First-principles data

## monoclinic lithium chromium oxide LiCr3O8 in C2/m, no. 12
r2SCAN+U results
Cr 3d orbital occupancy per atom: 3.9
chromium 3d band centre (filled states only, valence band top at zero): -3.76 eV
O 2p orbital occupancy per atom: 4.7
oxygen 2p band centre (filled states only, valence band top at zero): -3.00 eV

## orthorhombic La-Ni-Zn compound LaNi2Zn10 in Fmmm, no. 69
DFT (r2SCAN) results
La 5d orbital occupancy per atom: 3.3
La 5d-band center vs. E_F (occupied states): -2.25 eV
La 4f orbital occupancy per atom: 0.2
La 4f-band center vs. E_F (occupied states): -1.89 eV
Ni 3d orbital occupancy per atom: 9.0
Ni 3d-band center vs. E_F (occupied states): -1.72 eV

## cubic rubidium lead magnesium fluoride Rb4PbMg3F12 in Im-3m, no. 229
DFT (r2SCAN) results
Rb 4p orbital occupancy per atom: 6.0
rubidium 4p band centre (filled states only, valence band top at zero): -8.25 eV
Pb 6s orbital occupancy per atom: 1.8
lead 6s band centre (filled states only, valence band top at zero): -3.95 eV
Pb 6p orbital occupancy per atom: 0.7
lead 6p band centre (filled states only, valence band top at zero): -4.17 eV

## rhombohedral Zr5As2Te4 in R-3m, no. 166
r2SCAN+rVV10 results
Te 5s orbital occupancy per atom: 1.7
Te 5s-band center vs. E_F (occupied states): -11.78 eV
Te 5p orbital occupancy per atom: 4.3
Te 5p-band center vs. E_F (occupied states): -3.53 eV

## hexagonal rubidium silver oxide Rb6Ag2O in P63mc, no. 186
DFT (r2SCAN) results
Rb 4p orbital occupancy per atom: 6.0
Rb 4p-band center vs. E_F (occupied states): -13.13 eV
Ag 4d orbital occupancy per atom: 10
Ag 4d-band center vs. E_F (occupied states): -4.52 eV
O 2p orbital occupancy per atom: 5.3
O 2p-band center vs. E_F (occupied states): -2.08 eV

## triclinic CuMn2V3P6O24 in P1, no. 1
r2SCAN+U results
P 3p orbital occupancy per atom: 1.0
phosphorus 3p band centre (filled states only, valence band top at zero): -6.79 eV
O 2p orbital occupancy per atom: 5.0
oxygen 2p band centre (filled states only, valence band top at zero): -4.63 eV

## trigonal MnCaSbO6 in P-31c, no. 163
r2SCAN+U results
Mn 3d orbital occupancy per atom: 4.7
Mn 3d-band center vs. E_F (occupied states): -3.70 eV
Sb 5s orbital occupancy per atom: 0.7
Sb 5s-band center vs. E_F (occupied states): -7.44 eV
Sb 5p orbital occupancy per atom: 1.0
Sb 5p-band center vs. E_F (occupied states): -4.25 eV

## monoclinic yttrium rhodium selenide Y6RhSe5 in C2/m, no. 12
DFT (r2SCAN) results
Y 4d orbital occupancy per atom: 2.1
Rh 4d orbital occupancy per atom: 8.3
Rh 4d-band center vs. E_F (occupied states): -2.68 eV
Se 4p orbital occupancy per atom: 4.7
Se 4p-band center vs. E_F (occupied states): -4.71 eV

## monoclinic Bi2O2F6 in P21/c, no. 14
DFT (r2SCAN) results
F 2p orbital occupancy per atom: 5.6
fluorine 2p band centre (filled states only, valence band top at zero): -2.71 eV

## cubic Pd-Cu-Ag compound PdCuAg2 in F-43m, no. 216
DFT (r2SCAN) results
Pd 4d orbital occupancy per atom: 9.6
Pd 4d-band center vs. E_F (occupied states): -2.43 eV
Cu 3d orbital occupancy per atom: 9.8
Cu 3d-band center vs. E_F (occupied states): -2.19 eV
Ag 4d orbital occupancy per atom: 9.9
Ag 4d-band center vs. E_F (occupied states): -4.80 eV

## Ca5(HAsO4)2(AsO4)2·4H2O in C2/c
DFT (r2SCAN) results
O 2p orbital occupancy per atom: 5.1
oxygen 2p band centre (filled states only, valence band top at zero): -2.17 eV

## MnPd2Sn4 in R-3m
DFT (r2SCAN) results
Mn 3d orbital occupancy per atom: 5.5
Mn 3d-band center vs. E_F (occupied states): -3.32 eV
Pd 4d orbital occupancy per atom: 9.3
Pd 4d-band center vs. E_F (occupied states): -3.82 eV
Sn 5s orbital occupancy per atom: 1.5
Sn 5s-band center vs. E_F (occupied states): -7.34 eV

## orthorhombic Ta-Mo-Zn compound Ta6Mo5Zn in Immm, no. 71
DFT (r2SCAN) results
Ta 5d orbital occupancy per atom: 3.9
Ta 5d-band center vs. E_F (occupied states): -2.18 eV
Mo 4d orbital occupancy per atom: 5.4
Mo 4d-band center vs. E_F (occupied states): -2.09 eV
Zn 3d orbital occupancy per atom: 9.9
Zn 3d-band center vs. E_F (occupied states): -7.27 eV

## NaLi2InBr6 in R3
r2SCAN+rVV10 results
In 5s orbital occupancy per atom: 0.9
indium 5s band centre (filled states only, valence band top at zero): -5.37 eV
In 5p orbital occupancy per atom: 1.5
Br 4p orbital occupancy per atom: 5.5
bromine 4p band centre (filled states only, valence band top at zero): -1.19 eV

## orthorhombic WOTe7Cl5 in Pcca, no. 54
r2SCAN+rVV10 results
Te 5p orbital occupancy per atom: 3.7
tellurium 5p band centre (filled states only, valence band top at zero): -3.04 eV
Cl 3p orbital occupancy per atom: 5.4
chlorine 3p band centre (filled states only, valence band top at zero): -3.28 eV

## CsAgCoCl4 in P21/m
r2SCAN+U+rVV10 results
Cs 5p orbital occupancy per atom: 6.0
cesium 5p band centre (filled states only, valence band top at zero): -6.93 eV
Ag 4d orbital occupancy per atom: 9.9
silver 4d band centre (filled states only, valence band top at zero): -1.61 eV
Co 3d orbital occupancy per atom: 7.2
cobalt 3d band centre (filled states only, valence band top at zero): -3.25 eV

## ZrTiPd in Amm2
DFT (r2SCAN) results
Zr 4d orbital occupancy per atom: 3.0
Zr 4d-band center vs. E_F (occupied states): -1.49 eV
Ti 3d orbital occupancy per atom: 2.9
Ti 3d-band center vs. E_F (occupied states): -1.33 eV
Pd 4d orbital occupancy per atom: 9.2
Pd 4d-band center vs. E_F (occupied states): -3.84 eV

## PSe in C2/m
r2SCAN+rVV10 results
P 3p orbital occupancy per atom: 3.0
Se 4p orbital occupancy per atom: 4.2
selenium 4p band centre (filled states only, valence band top at zero): -3.63 eV

## hexagonal Cu2Sr2SbP in P-6m2, no. 187
DFT (r2SCAN) results
Cu 3d orbital occupancy per atom: 9.8
Cu 3d-band center vs. E_F (occupied states): -3.57 eV
Sb 5s orbital occupancy per atom: 1.7
Sb 5s-band center vs. E_F (occupied states): -10.14 eV
Sb 5p orbital occupancy per atom: 4.7
Sb 5p-band center vs. E_F (occupied states): -3.12 eV

## monoclinic thallium samarium tungsten oxide TlSmW2O8 in C2/c, no. 15
DFT (r2SCAN) results
W 5d orbital occupancy per atom: 3.1
tungsten 5d band centre (filled states only, valence band top at zero): -4.04 eV
O 2p orbital occupancy per atom: 4.8
oxygen 2p band centre (filled states only, valence band top at zero): -2.31 eV

## La4Sb2AsN2 in C2/m
r2SCAN+rVV10 results
La 5d orbital occupancy per atom: 1.8
La 5d-band center vs. E_F (occupied states): -2.32 eV
La 4f orbital occupancy per atom: 0.2
La 4f-band center vs. E_F (occupied states): -1.36 eV
Sb 5s orbital occupancy per atom: 1.6
Sb 5s-band center vs. E_F (occupied states): -8.67 eV

## trigonal Sr-Ca-Bi compound SrCa2Bi2 in P-3m1, no. 164
r2SCAN+rVV10 results
Bi 6s orbital occupancy per atom: 1.8
bismuth 6s band centre (filled states only, valence band top at zero): -9.74 eV
Bi 6p orbital occupancy per atom: 5.0
bismuth 6p band centre (filled states only, valence band top at zero): -1.15 eV

## monoclinic C12H18Br4 in Cc, no. 9
r2SCAN+rVV10 results
C 2p orbital occupancy per atom: 3.2
H 1s orbital occupancy per atom: 0.7
hydrogen 1s band centre (filled states only, valence band top at zero): -4.87 eV
Br 4p orbital occupancy per atom: 5.2
bromine 4p band centre (filled states only, valence band top at zero): -1.50 eV

## monoclinic MoPbP2O8 in C2/c, no. 15
r2SCAN+U results
Pb 6s orbital occupancy per atom: 1.9
lead 6s band centre (filled states only, valence band top at zero): -5.80 eV
Pb 6p orbital occupancy per atom: 0.8
lead 6p band centre (filled states only, valence band top at zero): -4.22 eV
Mo 4d orbital occupancy per atom: 3.7
molybdenum 4d band centre (filled states only, valence band top at zero): -3.84 eV